First-principles data

According to HSE06, the (10-11) surface of Ta2Mo5 [R-3m, #166] (11.4 Å film) (remark: doubtful: it includes the strain energy of another functional's geometry) has a surface energy γ of 3.6 J/m2. At the HSE06 level, neutral V_Sr in Sr2Cu4SnGe3 [P-4m2, #115] (30-atom cell, from the pure elements) (remark: doubtful: it includes the strain energy of another functional's geometry) shows a formation enthalpy of 3.7 eV.